Calculated properties

2H-tungsten(IV) selenide (P63/mmc, No. 194), In dopant on a W site (In_W), chemical potentials referenced to the elemental phases by HSE06 (remark: a hybrid suits this metal reservoir poorly; not checked against measurements) → defect formation enthalpy with the Fermi energy at midgap 4.10 eV, most stable charge state with the Fermi level at midgap -1 e, energy of formation for net charge 0 with the electron chemical potential at the VBM 4.24 eV, energy of formation for net charge -1 with the electron chemical potential at the VBM 4.85 eV, energy of formation for net charge -2 with the electron chemical potential at the VBM 6.01 eV
substitutional Al at the Ti site 0.4 Å below the Si/Ti-terminated TiSi(210) surface, axes b < c < a by RPBE on rescaled rev-vdW-DF2 geometries (remark: the same calculation in rev-vdW-DF2 missed its lab check on pure metals) → substitution energy E_sub (Al on the Ti site, elemental solid reference states) 1.18 eV, impurity segregation energy, E(this site) − E(same site type 5.1 Å deep) -1.46 eV
GaN (gallium mononitride), Be dopant on a Ga site (Be_Ga), defects of charge -1 at 1×10²⁰ cm⁻³, no scattering by free electrons or holes, mean over crystal directions by PBEsol (partly with r2SCAN force constants) + T-matrix and Boltzmann transport (remark: the same calculation in r2SCAN missed its lab check on dopants that give free carriers; the defect's scattering is probably a little low) → LTC at 300 K with the defect modelled solely by changes in interatomic force constants 170 W m⁻¹ K⁻¹
amorphous In-Ga-Zn oxide (In:Ga:Zn = 1:2:1), O atom (neighbours Ga at 2.02 Å (which has 5 O), Zn at 2.05 Å (4 O), In at 2.14 Å (6 O), Zn at 2.15 Å (5 O); 2.64 Å from the defect) at interstitial H (charge 0; as H on metal; nearest metals Zn at 1.8 Å, Ga at 2.2 Å, In at 3.2 Å, In at 3.3 Å and Ga at 3.3 Å) by HSE06 on r2SCAN geometries (remark: a learned potential made the glass; the structure isn't a minimum in HSE06; this form is never the stable one in HSE06) → atomic s spin population ρs in the PAW sphere 0.002 electrons, p-electron spin moment of the atom within its PAW sphere 0.057 electrons
an O vacancy in a stack of amorphous Ta2O5 between TiN(001) electrodes, 2.1 Å from the electrode's outer plane at interface 2, at a site bonded to 2 Ta + 1 Ti, 8.6×10¹³ per cm² by HSE06 (remark: one site in one model; not checked against measurements) → E_f(EF,electrode) relative to molecular O2 6.01 eV, scavenging reaction energy, this site's O to an inner N site of the electrode with the N pushed interface-ward or into the interface, negative if favorable 6.89 eV, scavenging energy for moving this site's O into an existing N vacancy in the electrode (negative = favourable) 1.84 eV, energy to move O from this site to the nearer interface (negative if favorable) 3.24 eV
AuAl (P21/m, No. 11), relaxed using the r2SCAN functional, b the shortest axis and c the longest by PBEsol + Boltzmann transport with a constant mean free path (remark: not checked against measurements) → transverse orbital magnetoresistance Δρ/ρ at Bλ = 100 T nm (averaged over three axes) 2.2 %, transverse orbital magnetoresistance Δρ/ρ at Bλ = 1000 T nm (averaged over three axes) 46 %, three-axis-averaged longitudinal orbital magnetoresistance at Bλ = 100 T·nm 0.76 %, three-axis-averaged longitudinal orbital magnetoresistance at Bλ = 1000 T·nm 15 %
the reaction CHCCHCHC* → CCHCHC* + CH* on Al-terminated γ-TiAl(110) by harmonic transition-state theory on optB88-vdW//rev-vdW-DF2 (remark: the same calculation in rev-vdW-DF2 missed its lab check on barriers) → log₁₀ of the forward rate constant kf (s⁻¹) at 200 °C 9.1, log₁₀ of the forward rate constant kf (s⁻¹) at 300 °C 9.9, log₁₀ of the forward rate constant kf (s⁻¹) at 400 °C 10.5, log10(k_rev/s⁻¹) at 300 °C, per site at unit coverages 4.6
Pd2Al3 (P-3m1, No. 164), Al interstitial (Al_i) by r²SCAN (remark: not checked against measurements) → effective defect formation energy in the stoichiometric compound at 300 °C 0.62 eV
hydroxylated monoclinic HfO2(-111), with 2.3 terminal OH and 2.3 bridging OH per nm², etch step HBr(g) → Br (on 1 Hf) + H (on 1 O) (HBr splitting its H-Br bond, starting over Hf and O), 1.31 nm² cell by rev-vdW-DF2//r2SCAN+rVV10 (remark: not checked against measurements) → initial-state adsorption energy E_ads (negative values indicate binding) -0.52 eV, product energy with respect to the separated reactants -1.50 eV
V2B3 (Cmcm, No. 63) by optB88-vdW//rev-vdW-DF2 (remark: not checked against measurements) → formation free energy at 200 °C including harmonic vibrational contributions -0.745 eV per atom, formation free energy at 300 °C including harmonic vibrational contributions -0.740 eV per atom, formation free energy at 400 °C including harmonic vibrational contributions -0.735 eV per atom
MoP (molybdenum monophosphide) (P-6m2, No. 187), neutral Mo vacancy (V_Mo), μ_Mo taken from the elemental phase by RPBE on rescaled r2SCAN geometries (remark: not checked against measurements) → formation energy E_f 2.09 eV
I2 stacking fault on (0001) in a random wurtzite Al0.833Sc0.167N alloy, segregation-free by HSE06 on r2SCAN geometries (remark: the same calculation in r2SCAN missed its lab check) → specific fault energy 357 mJ/m²